[RPBE] isolated Nb adatom on Pt(100) (remark: the same calculation in r2SCAN+rVV10 missed its lab check on barriers; the adatom is metastable, as it's lower once it enters or rearranges the surface): hopping diffusion barrier in the easiest direction = 1.751 eV, barrier for exchange with a surface atom = 0.158 eV
[r2SCAN+rVV10//rev-vdW-DF2] the reaction Hf(NH3)F4* → Hf(NH3)F3* + F* on Hf/N-terminated HfN(100) (remark: the same calculation in rev-vdW-DF2 missed its lab check): activation barrier from the adsorbed reactant = 1.24 eV